We ran r2SCAN meta-GGA on the (201) surface plane of OsTa5 (C2/m) and found that its surface formation energy is 3.00 J m-2.

We ran r2SCAN+U+rVV10 on the (21-30) surface of 2H-CuScO2 (P63/mmc) and found that its surface formation energy is 1.30 J m-2.

We ran r2SCAN meta-GGA on the (010) surface of ZnIn2As2Se (Imm2) and found that its surface formation energy is 0.46 J m-2.

When the (231) surface of Cr4Re (I4/m) is calculated with r2SCAN meta-GGA, the surface formation energy is 2.91 J m-2.